DFT results

K2WBr6 (P21/c) was studied in r2SCAN+U, where its V/N equals 32.9 Å³/atom.